At the r2SCAN+U level, InCoBaO4 (space group P63) shows a volume of 17 Å³ per atom.

According to r2SCAN, hafnium monofluoride (space group Pm-3m) has an energy of formation of -1.8 eV per atom.

At the HSEsol level, SnCs2GeCl6 (space group R3m) shows an energy of formation of -1.5 eV per atom.

According to r2SCAN, TcNd6O12 (space group R-3) has a density of 6.68 g/cm³ and an energy above competing phases of -12 meV/atom.

According to r2SCAN, Al2FeSi (space group P63/mmc) (spin-unpolarized) has an energy of formation of -0.2 eV per atom.

According to r2SCAN, CuRuFeMnTi2 (space group P4/nmm) has a density of 7.54 g/cm³, an energy above competing phases of 49 meV/atom, a cohesive energy of 4.92 eV/atom and a states at Fermi level of 0.40 per eV per atom.

According to r2SCAN, Nb7O8 (space group Cmmm) has a bulk modulus of 231 GPa.

At the r2SCAN level, SrNaAs (space group P4/nmm) shows a net moment of 0.0 μB per atom.

According to r2SCAN+DMFT at 600 K with J = 0.44 eV and a fixed double counting, CoS2 (space group Pnnm) (j: 0.44, double counting: fixed, bands: r2scan, kelvin: 600) has a magnetic ions' share of the states at the poorer edge of the gap by DMFT, taken as 0 if there is no gap or a wide band sets it of 0.00 %.

According to a test of r2SCAN+rVV10's magnetic order (no splitting calculated), KCu2F6 (space group Ima2) (remark: not an altermagnet) has a mean altermagnetic splitting in HSE06 of 0.000 eV.

According to r2SCAN, In3O4 (space group P-1) has an energy of formation of -1.7 eV per atom.

At the r2SCAN level, PtZn3O5 (space group Pmma) shows an energy of formation of -1.3 eV per atom.